First-principles data

At the DFT-r2SCAN level, Cr1 Hf1 Ir6 (P4/mmm, no. 123) (remark: doubtful) shows an orbital part of the moment on the most strongly magnetic element of 0.019 μ_B.
At the DFT-PBEsol level, Cr2 Pt1 Rh5 (I4/mmm, no. 139) (remark: doubtful) shows an orbital part of the moment on the most strongly magnetic element of 0.018 μ_B.
According to BEEF-vdW, Co1 Ti1 (Pm-3m, no. 221) has an orbital part of the moment on the most strongly magnetic element of 0.037 μ_B.
At the DFT-r2SCAN level, Cu1 Ni4 Pt3 (I4/mmm, no. 139) (at 5 GPa) (remark: doubtful) shows an orbital part of the moment on the most strongly magnetic element of 0.042 μ_B.
According to DFT (LDA), Co1 Ir1 Mn1 V1 (Pmmm, no. 47) has an orbital part of the moment on the most strongly magnetic element of 0.012 μ_B, a Poisson's ratio from the Hill-averaged bulk and shear moduli of 0.271, a longitudinal acoustic velocity (polycrystalline average) of 6.298 km s⁻¹, a transverse acoustic velocity v$_{T}$ in polycrystalline form of 3.531 km s⁻¹ and a θ$_{D}$ from elastic constants of 517.8 K.
At the DFT (LDA) level, CoRh (P4/nmm) shows an orbital part of the moment on the most strongly magnetic element of 0.062 μ_B, a Poisson's ratio from the Hill-averaged bulk and shear moduli of 0.268, a longitudinal acoustic velocity (polycrystalline average) of 6.481 km s⁻¹, a transverse acoustic velocity v$_{T}$ in polycrystalline form of 3.648 km s⁻¹ and a θ$_{D}$ from elastic constants of 532.3 K.
According to DFT (LDA), Co2 Fe9 Ni1 (P4/mmm, no. 123) has an orbital part of the moment on the most strongly magnetic element of 0.053 μ_B, a Poisson's ratio from the Hill-averaged bulk and shear moduli of 0.310, a longitudinal acoustic velocity (polycrystalline average) of 6.409 km s⁻¹, a transverse acoustic velocity v$_{T}$ in polycrystalline form of 3.363 km s⁻¹ and a θ$_{D}$ from elastic constants of 510.4 K.
According to DFT-PBEsol, Fe1 Ge1 Mn1 Rh1 (F-43m, no. 216) (-0.8% biaxial strain in the (111) plane) has an orbital part of the moment on the most strongly magnetic element of 0.027 μ_B, a strain energy per atom of 2.181 meV per atom and a ⟨σ$_{∥}$⟩ (tension positive) of -3.476 GPa.
At the DFT-PBEsol level, Fe6 Ga1 Ge1 (P4/mmm, no. 123) shows an orbital part of the moment on the most strongly magnetic element of 0.058 μ_B, a Poisson's ratio from the Hill-averaged bulk and shear moduli of 0.322, a longitudinal acoustic velocity (polycrystalline average) of 6.104 km s⁻¹, a transverse acoustic velocity v$_{T}$ in polycrystalline form of 3.128 km s⁻¹ and a θ$_{D}$ from elastic constants of 460.8 K.
According to DFT-PBEsol, CoPd (R-3m) (at 12 GPa) has an orbital part of the moment on the most strongly magnetic element of 0.092 μ_B.
At the DFT-PBEsol level, Al1 Fe1 Ru2 (Fm-3m, no. 225) (-0.8% biaxial strain in the (110) plane) (remark: not the ground state) shows an orbital part of the moment on the most strongly magnetic element of 0.075 μ_B, a strain energy per atom of 2.624 meV per atom and a ⟨σ$_{∥}$⟩ (tension positive) of -3.981 GPa.
According to DFT (LDA), Fe3Ge (Pm-3m) has an orbital part of the moment on the most strongly magnetic element of 0.073 μ_B.
At the DFT-PBEsol level, Co2FeAl (Fm-3m) (+1.6% biaxial strain in the (110) plane) shows an orbital part of the moment on the most strongly magnetic element of 0.051 μ_B, a strain energy per atom of 7.077 meV per atom and a ⟨σ$_{∥}$⟩ (tension positive) of 6.337 GPa.
According to vdW-DF2, tetragonal Rh$_{2}$CoSb has an orbital part of the moment on the most strongly magnetic element of 0.117 μ_B.
According to DFT (LDA), Cu1 Ga1 Mn2 (P4/mmm, no. 123) has an orbital part of the moment on the most strongly magnetic element of 0.018 μ_B.
According to DFT-r2SCAN, Cr1 Fe2 Ni9 (P4/mmm, no. 123) (remark: doubtful) has an orbital part of the moment on the most strongly magnetic element of 0.051 μ_B.
At the DFT-r2SCAN level, Mn2Zr2CSi2 (I4/mmm) (remark: doubtful) shows an orbital part of the moment on the most strongly magnetic element of 0.001 μ_B.
According to DFT (LDA), full-Heusler MnCo$_{2}$Ge (+1.5% biaxial strain in the (001) plane) has an orbital part of the moment on the most strongly magnetic element of 0.018 μ_B, a strain energy per atom of 4.287 meV per atom and a ⟨σ$_{∥}$⟩ (tension positive) of 4.110 GPa.
According to DFT (LDA), Co1 Cu1 Ru1 Ti1 (Pmmm, no. 47) has an orbital part of the moment on the most strongly magnetic element of 0.084 μ_B.
At the DFT (LDA) level, Mg2Fe3In (R-3m) shows an orbital part of the moment on the most strongly magnetic element of 0.052 μ_B, a Poisson's ratio from the Hill-averaged bulk and shear moduli of 0.291, a longitudinal acoustic velocity (polycrystalline average) of 5.259 km s⁻¹, a transverse acoustic velocity v$_{T}$ in polycrystalline form of 2.855 km s⁻¹ and a θ$_{D}$ from elastic constants of 386.3 K.
At the DFT-PBEsol level, CaCrRh2 (P4/mmm) (at 9 GPa) shows an orbital part of the moment on the most strongly magnetic element of 0.025 μ_B.
According to DFT-PBEsol, Co1 Fe1 Ti2 (P4/mmm, no. 123) (on the lattice of Ti2FeIr) has an orbital part of the moment on the most strongly magnetic element of 0.034 μ_B.
At the DFT-r2SCAN level, MnFe3PtNi (Pmm2) (remark: doubtful) shows an orbital part of the moment on the most strongly magnetic element of 0.043 μ_B.
At the DFT (LDA) level, Cu1 Fe1 Ga2 (P4/mmm, no. 123) (+2.4% uniaxial strain along [001], other dimensions held) (remark: doubtful: it relaxed to a cell whose proportions differ from the given one's by over 8%) shows an orbital part of the moment on the most strongly magnetic element of 0.053 μ_B, a strain energy per atom of 3.959 meV per atom and a σ$_{uniaxial}$ (tensile > 0) of 2.647 GPa.